According to DFT (r2SCAN), In2Sn5 (#71) has a volume of 27.6 Å³/atom. According to r2SCAN+U+rVV10, Rb3Ag2MnCl9 (#164) has a volume of 25.6 Å³/atom. At the DFT (r2SCAN) level, MgAlO(AsO4) (C2/c) shows a volume of 11.2 Å³/atom. At the r2SCAN+rVV10 level, Cs2U3Se8 (#12) shows a volume of 37.9 Å³/atom. At the DFT (r2SCAN) level, Y3Zn3Ga (Imm2) shows a volume of 22.1 Å³/atom. At the r2SCAN+rVV10 level, AgCuBr2 (Cm) shows a volume of 25.5 Å³/atom. At the r2SCAN+rVV10 level, Na2PmPuTe4 (#10) shows a volume of 32.5 Å³/atom. At the r2SCAN+rVV10 level, Ba2LaAl2P4 (#12) shows a volume of 25.5 Å³/atom.